DFT results

GaPt2ScCa (space group I-4m2) was studied in r²SCAN, where its V_zz(Pt) equals -32.5 ×10²¹ V/m² and its EFG asymmetry (Pt) equals 0.87.
Within r²SCAN, RbC6O2Br4 (space group P212121) is found to have a closest C–O contact distance of 1.25 Å, a C–C nearest-neighbor distance of 1.37 Å, a closest C–Br contact distance of 1.88 Å and a closest Rb–O contact distance of 2.86 Å.
ZnPtRhNb (space group I-4m2) was studied in r²SCAN, where its V_zz(Pt) equals -3.10 ×10²¹ V/m² and its EFG asymmetry (Pt) equals 0.00.
Within r²SCAN, Sc7Ir2Te2 (space group Imm2) is found to have a V_zz(Ir) of 33.1 ×10²¹ V/m², an EFG asymmetry (Ir) of 0.55, a magnitude of the Ir quadrupole coupling constant of 654 MHz and a highest-frequency Ir NQR line of 343 MHz.